Computed values

compound; space group; system; method; remark; result; experimental value
ZrSeTe; No. 12; under uniaxial strain of +0.8% in the [100] direction; r2SCAN+SOC; -; electronic density of states near the Fermi level (within about 0.2 eV) 0.111 states/eV per atom; -
ZrCuGa2; P4/nmm; -; mBEEF; -; mean atomic volume 16.3 A^3/atom; -
strontium titanium nitride SrTiN₂; No. 166; -; GGA-PBEsol; -; bulk modulus B0 173 GPa; -
PbSi5; C2/m; -; MACE-MPA-0 (machine-learned potential); -; bulk modulus B0 69 GPa; -
magnesium telluride; No. 166; under uniaxial strain of +2% in the [112̄0] direction, other dimensions fixed; vdW-DF; -; theoretical bandgap 2.29 eV; unstrained MgTe (phase not stated): band gap = 3.49 eV
PbSnHfBa₃O₉; No. 156; in the unit cell of Ba₃HfTiSnO₉; HSE06 hybrid DFT; -; theoretical bandgap 3.83 eV; -
silver sodium tin bromide AgNaSn₂Br₆; No. 146; -; r2SCAN meta-GGA; without LO-TO splitting; ω_max(Γ) 178 cm-1; -
CrCuTe4; P2/m; +3% biaxial strain in the (100) plane; PBEsol+SOC; -; "electronic density of states near the Fermi level (within about 0.2 eV) 0.409 states/eV per atom; maximum spin magnetic moment on a single atom 2.948 Bohr magnetons; max. abs. orbital moment on a single atom 0.003 Bohr magnetons"; -